* GaScMg3O6 [R3m]: r²SCAN (remark: without LO-TO splitting) highest phonon wavenumber at q = 0 (without LO–TO splitting) 707 1/cm
* TiGeO4 [Cmmm], +1.5% [001] uniaxial strain, lateral dimensions fixed: HSE06 computed bandgap 2.81 eV
* RuZrS [F-43m]: PBEsol Voigt-Reuss-Hill Poisson ratio ν_VRH 0.367, longitudinal sound speed in the polycrystalline material 5.647 km s⁻¹, polycrystalline shear wave velocity 2.585 km s⁻¹, Θ_D (elastic) 336.9 K
* MoNb7W4 [I4/mmm]: SevenNet-l3i5 (machine-learned potential) ΔE_f -0.09 eV per atom
* Al5AgY3 [P-62m]: HISS+SOC mean density of states in a window of roughly ±0.2 eV centred on E_F 0.303 states/eV per atom
* HgCd2BeSe4 [Pmm2]: PBEsol computed bandgap 0.41 eV
* Cd3SSe2 [Cmc2_1]: Stillinger-Weber (force field) V/N 26.7 Å³ per atom
* Rh3Ti2Mg [P4/mmm]: HISS (remark: without LO-TO splitting) highest phonon wavenumber at q = 0 (without LO–TO splitting) 341 1/cm